DFT results

Within rev-vdW-DF2, the reaction CH3CCH2* → CH3CCH* + H* on Al-terminated Ni2Al3(10-11) (remark: this method missed its lab check) is found to have an activation barrier from the adsorbed reactant of 0.55 eV.

Within HSE06, a vacancy of B beside O on N's site in free-standing monolayer h-BN (remark: not checked against measurements) is found to have a binding energy (positive if they attract) (between neutral defects) of 6.42 eV.

polar orthorhombic (Pca21) ZrO2 with Ga on 6.25% of the cation sites and compensating vacancies on 1.56% of the O sites (clamped to the polar phase's (001) plane at +2% biaxial strain, in its own lowest orientation, one quasi-random Zr30Ga2O63 cell) was studied in r2SCAN+rVV10, where its effective coordination number of Ga equals 4.8, its mean bond length of Ga equals 1.962 Å, its effective coordination number of Zr equals 6.4, its mean bond length of Zr equals 2.144 Å, its effective coordination number of O equals 3.2 and its mean bond length of O equals 2.132 Å.

The etch step (*Si)Si(OH)3 + H2O2(g) → *Si(OH) + Si(OH)4(g) (H2O2 breaking the last Si-Si back bond; once the site has reacted with 2 H2O) on H-Si(110) surface with each top Si atom singly terminated (1.25 nm² surface cell) was studied in r2SCAN+rVV10 (remark: not checked against measurements), where its adsorption energy before reaction (negative if bound) equals -0.57 eV.

Within HSE06, substitutional F on the O site complexed with substitutional F on the O site in alpha-Al2O3 (charge -1, spin 1/2, about C1 symmetry, nucleus: Al with 5 O at 1.89 to 2.07 Å, 2.61 Å from the atom with the most spin) (remark: this charge is never the stable one; the isotropic part lacks core polarization) is found to have a principal ²⁷Al hyperfine value (smallest in size) of 574 MHz, a principal ²⁷Al hyperfine value (middle in size) of 574 MHz and a principal ²⁷Al hyperfine value (largest in size) of 632 MHz.

Within r2SCAN, Co substituting for Ni at the Σ5 (210)[001] symmetric tilt grain boundary in fluorite NiSi2 (one impurity atom per 1.30 nm²) (remark: not checked against measurements) is found to have a segregation energy from a substitutional site in bulk NiSi2 (negative if bound) (most stable site) of 0.11 eV.

Within PBEsol on r2SCAN geometries, vacancy-mediated Mn diffusion in Al3Ru2 [I4/mmm] (substituting for Al, as a complex with a vacant Al site) (remark: not checked against measurements; an upper bound; activation energies built on it missed their lab check) is found to have a migration barrier (within the (001) plane) of 0.80 eV, a upper bound on the migration barrier (in all three dimensions) of 3.29 eV and a top of the highest hop in which the guest moves (above the lowest guest-vacancy pair) of 0.61 eV.

Within HSE06 on r2SCAN geometries, an O atom (bonded to 2 In and 1 Ga; 3.59 Å from the defect) at interstitial H (charge +1; as a hydroxyl; nearest metals Ga at 2.4 Å, Ga at 2.5 Å, Ga at 2.5 Å, Ga at 2.6 Å and In at 3.2 Å) in amorphous In-Ga-O with In:Ga = 1:1 (remark: such values missed their lab check; a learned potential made the glass) is found to have a quadrupole coupling C_Q of ¹⁷O of 3.80 MHz.

the reaction Ru(CH2CHCHCH2)(PhEt)* → Ru(CH2CHCCH2)(PhEt)* + H* on Ru(10-15) precovered with 11.8 H per nm² (1.69 nm² cell, PhEt: ethylbenzene) was studied in RPBE//rev-vdW-DF2 (remark: an adsorbate's ring lies on the surface, and has nearly left its metal), where its activation barrier from the adsorbed reactant equals 0.86 eV.

Al(N(CH3)2) adsorbed on Al-terminated D023-ZrAl3(110) was studied in rev-vdW-DF2, where its net Bader charge on the adsorbate equals -0.28 e, its work function change on adsorption (one adsorbate per 1.47 nm²) equals -0.48 eV and its highest harmonic wavenumber of the adsorbate equals 3002 cm-1.

the reaction Mo(N(CH3)2)4(g) + 4 BH3(g) → Mo(s) + 4 BH2N(CH3)2(g) + 2 H2(g) was studied in ωB97M(2) with measured sublimation enthalpies (remark: the same calculation in ωB97M-V missed its lab check), where its reaction enthalpy at 298 K equals -8.55 eV.

Within HSE06 on r2SCAN+rVV10 geometries, polar orthorhombic (Pca21) Hf0.5Zr0.5O2 with Y on 3.12% of the cation sites and P on 3.12% of the cation sites (stress-free, one quasi-random Hf15Zr15YPO64 cell, uniform polarization reversal through the tetragonal structure) is found to have a computed band gap (at the transition state) of 5.41 eV.